{"compound": "K2Mg2BiSb", "space_group": "P4/nmm", "method": "an optimally tuned hybrid (PBE-based)", "tuned amount of Fock exchange in the short range [%]": 38.8, "position variance ⟨r²⟩ − ⟨r⟩² of the tuning Wannier function [Å²]": 3.81}
{"compound": "Cs₃Au₂N₃", "space_group": "C2/m", "method": "an optimally tuned hybrid (PBE-based)", "tuned amount of Fock exchange in the short range [%]": 44.8, "position variance ⟨r²⟩ − ⟨r⟩² of the tuning Wannier function [Å²]": 4.58}
{"compound": "Tl₃OI", "space_group": "P6₃/mmc", "method": "an optimally tuned hybrid (PBE-based)", "tuned amount of Fock exchange in the short range [%]": 33.4, "position variance ⟨r²⟩ − ⟨r⟩² of the tuning Wannier function [Å²]": 3.07}
{"compound": "Bi4Ge3O12", "space_group": "I-43d", "method": "an optimally tuned hybrid (PBE-based)", "tuned amount of Fock exchange in the short range [%]": 24.9, "position variance ⟨r²⟩ − ⟨r⟩² of the tuning Wannier function [Å²]": 1.00}
{"compound": "cesium fluoroborate", "space_group": "I4₁/amd", "method": "an optimally tuned hybrid (PBE-based)", "tuned amount of Fock exchange in the short range [%]": 48.6, "position variance ⟨r²⟩ − ⟨r⟩² of the tuning Wannier function [Å²]": 1.68}
{"compound": "BaBiO₂I", "space_group": "Cmcm", "method": "an optimally tuned hybrid (PBE-based)", "tuned amount of Fock exchange in the short range [%]": 46.4, "position variance ⟨r²⟩ − ⟨r⟩² of the tuning Wannier function [Å²]": 2.59}
{"compound": "Li₆MgHfO₆", "space_group": "R3", "method": "an optimally tuned hybrid (PBE-based)", "tuned amount of Fock exchange in the short range [%]": 31.9, "position variance ⟨r²⟩ − ⟨r⟩² of the tuning Wannier function [Å²]": 0.97}
{"compound": "LiCuMgS₂", "space_group": "P3m1", "method": "an optimally tuned hybrid (PBE-based)", "tuned amount of Fock exchange in the short range [%]": 27.0, "position variance ⟨r²⟩ − ⟨r⟩² of the tuning Wannier function [Å²]": 0.61}
{"compound": "orthorhombic barium orthosilicate", "method": "an optimally tuned hybrid (PBE-based)", "tuned amount of Fock exchange in the short range [%]": 31.0, "position variance ⟨r²⟩ − ⟨r⟩² of the tuning Wannier function [Å²]": 1.24}